Calculated properties

crystal  case  method  remark  isotropic ¹¹⁵In hyperfine coupling a [MHz]  axial ¹¹⁵In hyperfine coupling b (A∥ = a + 2b) [MHz]
indium phosphide  Si_{P}, charge 0, spin 1/2, about Cs symmetry, nucleus: In with 4 P at 2.56 to 2.57 Å, 6.47 Å from the atom with the most spin, mean of 2 alike  DD-PBE0 on HSE06 geometries  sensitive to the k-mesh; the isotropic part lacks core polarization  -21.7  6.54
bixbyite indium oxide  Bi_{In}, charge +1, spin 1/2, on the In site with 6 O at a mean 2.19 Å, about C2 symmetry, nucleus: In with 6 O at 2.13 to 2.22 Å, 3.89 Å from the atom with the most spin, mean of 2 alike  r2SCAN on HSE06 geometries  the isotropic part lacks core polarization  23.0  1.15